First-principles data

Formula & Symmetry & Case & Method & Remark & Total energy minus that of the P-3m1 configuration in which 10% of pairs are unlike [meV per atom] \\
\hline
WSTe & P63mc & P3m1 order with 40% unlike pairs & HSE06 & doubtful: it includes the strain energy of another functional's geometry & -14.93 \\